Computed values

Compound	Case	Functional	Remark	Result
Si vacancy near the interface of SiO2 on 4H-SiC(11-20)	on the 4H-SiC side, 3.8 Å from interface 2, site with 4 C nearest neighbors	HSE06	one site in one model	net spin magnetic moment in charge state -1 3 Bohr magnetons; R_min(C-C) across the vacancy (charge -1) 3.30 Å; Hirshfeld spin population of the most spin-polarized atom, C, charge state -1 0.51 Bohr magnetons
an O vacancy near the interface of amorphous SiO2 on amorphous InGaZnO4 (model 2)	1.8 Å into the amorphous SiO2 from interface 2, at a site bonded to 1 In + 1 Si	HSE06	one site in one model	net spin magnetic moment in charge state +2 0.00 Bohr magnetons; shortest Si–In separation across the vacancy, charge state +2 4.81 Å
one NO molecule on free-standing monolayer h-BN with a triangular nine-atom hole (six B and three N) whose 9 rim atoms each carry one H	in its physisorption well on the way out	rev-vdW-DF2 on r2SCAN+rVV10 geometries	-	total spin moment Ms 1 Bohr magnetons
an adatom of H on free-standing monolayer 2H-MoSe2	-	HSE06	the same atoms are lower as another defect; such sites, shapes and spins missed their lab check	spin magnetic moment per supercell, charge state +1 0.0 Bohr magnetons; dNN(H–Se), q = +1 1.47 Å; vertical distance of H above the outermost atomic plane, charge +1 1.34 Å; Bader charge of the H atom in charge state +1 0.01 e; spin magnetic moment per supercell, charge state 0 1 Bohr magnetons; dNN(H–Se), q = 0 1.52 Å
an adatom of B on free-standing monolayer 2H-WSe2	-	HSE06	the same atoms are lower as another defect; the spin is unsure; such sites, shapes and spins missed their lab check	spin magnetic moment per supercell, charge state -1 2 Bohr magnetons
a Si dangling bond (backed by three Si) near the interface of HfO2/SiO2 on Si(001)	0.7 Å into the Si from interface 4, the lower (001) face of Si against SiO2	HSE06	one site in one model	net spin magnetic moment in charge state -1 0.00 Bohr magnetons; nearest-neighbor distance of the Si atom, to Si, charge state -1 2.354 Å; IAO atomic charge of Si for the defect in charge state -1 -0.34 e
interstitial hydrogen near the interface of SiO₂ with Si₀.₇₅Ge₀.₂₅(001) pseudomorphically strained to Si	3.9 Å into Si₀.₇₅Ge₀.₂₅ from interface 2, Si coordination 2 (charge +1) and 1 (charge -1)	HSE06	one site in one model	net spin magnetic moment in charge state -1 0.00 Bohr magnetons; d_min of the H atom (bond to Si, q = -1) 1.614 Å; IAO atomic charge of H for the defect in charge state -1 -0.22 e
substitutional defect N_Se in an unsupported 1T-PtSe₂ sheet one monolayer thick	-	HSE06	such sites, shapes and spins missed their lab check	spin magnetic moment per supercell, charge state +1 0.0 Bohr magnetons; dNN(N–Pt), q = +1 2.05 Å; Bader charge of the N atom in charge state +1 -0.64 e; spin magnetic moment per supercell, charge state 0 1 Bohr magnetons; dNN(N–Pt), q = 0 2.10 Å; Bader charge of the N atom in charge state 0 -0.68 e
silicon vacancy in free-standing single-layer MoSi₂N₄	-	HSE06	such sites, shapes and spins missed their lab check	spin magnetic moment per supercell, charge state -1 1 Bohr magnetons
N on S's site in free-standing monolayer SnS (puckered)	-	HSE06	such sites, shapes and spins missed their lab check	spin magnetic moment per supercell, charge state -1 0.0 Bohr magnetons; dNN(N–Sn), q = -1 2.10 Å; Bader charge of the N atom in charge state -1 -1.60 e
vacant O site near the boundary between non-crystalline HfO₂ and non-crystalline InGaZnO₄	site with 1 Ga, 2 In and 1 Zn neighbors in amorphous InGaZnO₄, 2.4 Å away from interface 1	HSE06	one site in one model	net spin magnetic moment in charge state +1 1 Bohr magnetons; shortest Zn–In separation across the vacancy, charge state +1 3.10 Å; Hirshfeld spin population of the most spin-polarized atom, In, charge state +1 0.43 Bohr magnetons
Ga vacancy near the interface of Al2O3 on GaN(0001)	0.8 Å inside GaN from its Ga-polar (0001) interface with Al₂O₃ (interface 1), bonded to 3 N and 1 O	HSE06	one site in one model	net spin magnetic moment in charge state -3 0.00 Bohr magnetons; R_min(N-N) across the vacancy (charge -3) 3.46 Å
silicon vacancy (V_Si) in the vicinity of the Si(110)-SiO₂ interface	8.6 Å on the Si side of interface 1, site bonded to 4 Si atoms	HSE06	one site in one model	net spin magnetic moment in charge state -2 0.00 Bohr magnetons; R_min(Si-Si) across the vacancy (charge -2) 2.59 Å
NH on Te's site in free-standing monolayer 2H-MoTe2	-	HSE06	may be a broken-symmetry spin state; such sites, shapes and spins missed their lab check	spin magnetic moment per supercell, charge state -1 1 Bohr magnetons
freestanding 1T-ZrSe₂ monolayer with one Bi adatom	-	HSE06	such sites, shapes and spins missed their lab check	spin magnetic moment per supercell, charge state +2 1 Bohr magnetons; dNN(Bi–Se), q = +2 2.67 Å; vertical distance of Bi above the outermost atomic plane, charge +2 1.88 Å; Bader charge of the Bi atom in charge state +2 0.93 e; spin magnetic moment per supercell, charge state +1 0.0 Bohr magnetons; dNN(Bi–Se), q = +1 2.68 Å
interstitial H atom in the vicinity of the a-Al₂O₃/a-InGaZnO₄ interface	5.2 Å from interface 2 in a-Al₂O₃, bonded to 1 O for q = +1 and to 3 Al for q = -1	HSE06	one site in one model	net spin magnetic moment in charge state +1 0.00 Bohr magnetons; d_min of the H atom (bond to O, q = +1) 0.967 Å; IAO atomic charge of H for the defect in charge state +1 0.42 e